LDA predicts that W2Ru7Ni (P3m1) has a DOS within ~0.2 eV of EF of 0.904 states/eV per atom. HSE06 gives Ca2MnS3 (C2/m) a largest atomic spin magnetic moment of 4.448 μB. GFN1-xTB (tight binding) predicts that SiSn (P3m1) has a bulk modulus of 59 GPa. SCAN+rVV10 gives V2Ta2Mo3 (C2/m) (on the lattice of V2W2Mo3) a DOS within ~0.2 eV of EF of 0.741 states/eV per atom. WC predicts that Ni8AuCoSn2 (P3m1) has a DOS within ~0.4 eV of EF of 1.182 states/eV per atom, a DOS spin polarization near EF of -30.40 % and a largest atomic spin magnetic moment of 1.578 μB. PET-OMat-S (machine-learned potential) gives MgCd2Hg2S5 (R3m) (at 6 GPa) a cell volume per atom of 23.5 Å^3/atom. MS-B86bl predicts that LaMnAl6 (P4/mmm) (spins alternating (100) planes) has a DOS within ~0.4 eV of EF of 0.443 states/eV per atom and a largest atomic spin magnetic moment of 2.662 μB. OFR2 gives Sn3Te (I-4) a DOS within ~0.4 eV of EF of 0.536 states/eV per atom. HSE06 gives Al3BAs3Sb (Amm2) (-3% uniaxial strain along [001], other dimensions held) a calculated bandgap of 1.40 eV. TPSSh predicts that La2GeBr2 (P-3m1) has a calculated bandgap of 0.75 eV. r2SCAN gives LaCo2Ga (P63/mmc) (on the lattice of LaPd2Ga) a magnetic moment of 0.70 μB/atom. optPBE-vdW predicts that ZrPd2Si3 (I4/mmm) has a DOS within ~0.4 eV of EF of 0.362 states/eV per atom.